Crystal & Case & Functional & Remark & q at E_F of the electrode [e] & Number of electrons transferred from the defect to the electrode (Bader) & d_min of the Al atom (bond to O) [Å] & q_B(Al), the net Bader charge [e] \\
\hline
Al replacing Hf in the Mo(110)/m-HfO2(010)/Mo(110) MIM stack & in m-HfO2, 5.5 Å from the outermost atomic plane of the electrode at interface 1, coordinated by 7 O, 9.4×10¹³ cm⁻² & HSE06 hybrid DFT & one site in one model & -1 & -0.23 & 1.850 & 2.59 \\